DFT results

| formula | method | result |
|---|---|---|
| Σ19(116) Cu GB (variant 2) with O_i at site 1 | PET-MAD (a learned potential) | segregation energy per defect -0.792 eV; γGB 0.501 J/m²; grain-boundary free volume 0.324 Å |
| Σ5(310) Cu GB with S_Cu at the compressed site | PET-MAD (a learned potential) | segregation energy per defect -0.837 eV; γGB 0.282 J/m²; grain-boundary free volume 0.926 Å |
| 2-fold supercell of the Σ11(113) grain boundary in copper with carbon replacing the host atom at the most spacious site | PET-MAD (a learned potential) | segregation energy per defect 0.328 eV; γGB 0.595 J/m²; grain-boundary free volume 0.670 Å |
| Σ5(210) Rh grain boundary with B at interstitial site 1 and P at the loose substitutional site | PET-MAD (a learned potential, grain ang: 16, relaxed ang: 12) | segregation energy per defect -1.30 eV; grain-boundary free volume 1.42 Å |
| W Σ11(332) GB + O (interstitial, site 3) | r²SCAN (our DFT code, on a learned potential's structure, mesh ang: 32) | segregation energy per defect -3.12 eV; γGB 0.449 J/m² |
| a Σ5(210) grain boundary in Rh with P in hole 1 and Si in hole 2 | PET-MAD (a learned potential) | segregation energy per defect -1.38 eV; γGB -1.36 J/m²; grain-boundary free volume 1.73 Å |
| Σ9(114) coincidence-site-lattice boundary in tungsten hosting nitrogen in interstitial cavity no. 1 | r²SCAN (our DFT code, relaxing) | segregation energy per defect -2.26 eV; γGB 0.934 J/m²; grain-boundary free volume 0.396 Å |
| H-decorated Σ11(113) Ir GB (interstitial positions 1 and 2 occupied) | PET-MAD (a learned potential, grain ang: 18, relaxed ang: 12) | segregation energy per defect -0.328 eV; γGB -0.391 J/m²; grain-boundary free volume 0.543 Å |
| C-decorated Ru (101̄2) grain boundary (interstitial site 3 + tight substitutional site) | PET-MAD (a learned potential) | segregation energy per defect -0.68 eV; γGB -0.529 J/m²; grain-boundary free volume 0.623 Å |
| Σ17(410) grain boundary in Cu with C at interstitial site 2 and S at the tight substitutional site | r²SCAN (our DFT code, relaxing) | segregation energy per defect -1.01 eV; γGB -0.219 J/m²; grain-boundary free volume 1.01 Å; specific resistance γR 0.6512 fΩ m² |
| a Σ17(410) grain boundary in Mo, second form, with S for its roomy atom and S for its tight atom | PET-MAD (a learned potential) | segregation energy per defect -2.37 eV; grain-boundary free volume 0.953 Å |
| a (10-11) grain boundary in Ru with O in hole 1, in a 2-fold cell | PET-MAD (a learned potential) | segregation energy per defect -0.893 eV; grain-boundary free volume 0.304 Å |
| Σ11(113) grain boundary in iridium with chlorine replacing the host atom at the small-volume site | DFT-r2SCAN | segregation energy per defect -1.93 eV; γGB -1.92 J/m²; grain-boundary free volume 1.50 Å; specific resistance γR 0.816 fΩ m² |
| a (10-13) grain boundary in Ru with S for its roomy atom | DFT-r2SCAN | segregation energy per defect -0.841 eV; γGB 0.189 J/m²; grain-boundary free volume 0.832 Å; specific resistance γR 0.5941 fΩ m² |
| Ru (101̄1) grain boundary with interstitial C at site 1 and substitutional S at the loose site | r²SCAN (our DFT code, relaxing) | segregation energy per defect -0.744 eV; γGB -1.22 J/m²; grain-boundary free volume 1.77 Å; specific resistance γR 1.070 fΩ m² |
| a Σ13(510) grain boundary in W with B in hole 1 and B in hole 2 and B in hole 3 | PET-MAD (a learned potential) | segregation energy per defect -2.73 eV; grain-boundary free volume 0.928 Å |
| Σ27(115) grain boundary in Rh with P at interstitial site 1 | PET-MAD (a learned potential) | segregation energy per defect -1.86 eV; γGB -0.33 J/m²; grain-boundary free volume 0.692 Å |
| Σ5 (100) twist grain boundary in Cu with a vacancy at the loose site | r²SCAN (VASP, on a learned potential's structure, mesh ang: 27) | segregation energy per defect -0.687 eV; γGB 1.11 J/m² |
| Σ13(510) grain boundary in Mo with C at interstitial sites 2 and 3 and at the tight substitutional site | PET-MAD (a learned potential) | segregation energy per defect -1.55 eV; γGB -1.25 J/m²; grain-boundary free volume 0.699 Å |
| Σ13(510) GB of Mo (V_Mo at the loosely packed site) | PET-MAD (a learned potential) | segregation energy per defect 0.399 eV; γGB 3.60 J/m²; grain-boundary free volume 0.884 Å |
| Σ3(111) iridium grain boundary with boron segregated to interstitial site 1 | PET-MAD (a learned potential, grain ang: 19, relaxed ang: 15) | segregation energy per defect -0.673 eV; γGB -1.63 J/m²; grain-boundary free volume 1.05 Å |
| Σ13(510) tungsten grain boundary with sulfur occupying interstice 1 in a cell enlarged by a factor of 2 | r²SCAN (our DFT code, relaxing) | segregation energy per defect -3.85 eV; grain-boundary free volume 0.419 Å; specific resistance γR 1.095 fΩ m² |
| Ir Σ3(111) grain boundary with P substituted at the loose site (3× supercell) | DFT-r2SCAN | segregation energy per defect -0.295 eV; γGB -0.0749 J/m²; grain-boundary free volume 0.715 Å |
| Σ3(112) grain boundary in Mo with O in hole 1 and O in hole 2 and S for its tight atom, in a 2-fold cell | DFT-r2SCAN | segregation energy per defect -1.36 eV; γGB -2.01 J/m²; grain-boundary free volume 1.10 Å |